compound  symmetry  system  functional  density of electronic states g(E) within roughly 0.4 eV on either side of the Fermi level [states/eV per atom]
Ti6Ir7Al16  #225  Pd(Ir) (site 1 of 2), substituted fraction x = 1/7  HISS  0.311
Mg2Ga  #159  -  LDA  0.343
NbW3S7Se  #8  V(S)[0] (site 6 of 7), 24-atom supercell  HISS  0.100
Zr2Sn  Pnma  neutral Zr interstitial, 24-atom cell  v2-sregTM  0.816